DFT results

Calculations on InAuO (P4/mmm) with r²SCAN+rVV10 (remark: doubtful: it relaxed to a cell whose proportions differ from the given one's by over 8%) yield an electronic DOS in a window of about ±0.2 eV centered on the Fermi energy of 0.270 states/eV per atom, a Fermi-surface average of vF of 5.785 10⁵ m/s, a C11 of 72.20 GPa, a C12 of 92.65 GPa, a C13 of 95.38 GPa and a C33 of 154.6 GPa. With DFT-PBE, we obtain for FeRuCo3Ni3 (P-4m2) (+2% strain along the [100] axis, no transverse cell relaxation) a mean nearest-neighbour distance of 2.504 Å, a shortest bond length from Ru to its first coordination sphere of 2.533 Å and a longest Ru–neighbour distance in the first coordination sphere of 2.577 Å. Calculations on ordered In0.5Al0.25Ga0.25As (Pm) with DFT-PBEsol yield a shortest bond length from Al to its first coordination sphere of 2.447 Å and a longest Al–neighbour distance in the first coordination sphere of 2.474 Å. Calculations on ordered In0.25Sc0.75N (Pmm2) with SCAN (remark: doubtful) yield an electron effective mass of 0.77 mₑ. Calculations on FeNi2O4 (Fd-3m) with DFT-PBE (remark: doubtful) yield an electronic DOS in a window of about ±0.4 eV centered on the Fermi energy of 0.819 states/eV per atom. Calculations on Mg2ZnO3 (P-3m1) (under biaxial strain of +2% in the (0001) plane) with DFT-r2SCAN yield an electron effective mass of 0.37 mₑ. With DFT (LDA), we obtain for NbWSe2Te2 (P3m1) an electronic DOS in a window of about ±0.2 eV centered on the Fermi energy of 0.586 states/eV per atom. With PET-MAD-S 1.6 (machine-learned potential), we obtain for ZrMoN2 (C2/m) (remark: without LO-TO splitting) a top zone-centre optical mode of 606 cm-1. With DFT-r2SCAN, we obtain for In4N3As (Pmm2) (remark: doubtful: it includes the strain energy of another functional's geometry) a formation enthalpy of 0.0 eV atom⁻¹. Calculations on BaPbSr2Hf4O12 (I4/mmm) (at 5 GPa) with DFT-PBE yield a cell length a of 5.836 Å, a c-axis length of 16.51 Å, a density of 8.418 g/cc, a mean nearest-neighbour distance of 2.225 Å, a shortest bond length from Hf to its first coordination sphere of 2.046 Å and a longest Hf–neighbour distance in the first coordination sphere of 2.082 Å. With DFT (LDA), we obtain for WMoTe4 (P-6m2) an electron effective mass of 0.47 mₑ. With MACE-MPA-0 (machine-learned potential), we obtain for ordered SrHf0.5Ti0.5O3 (Amm2) (remark: without LO-TO splitting) a top zone-centre optical mode of 778 cm-1.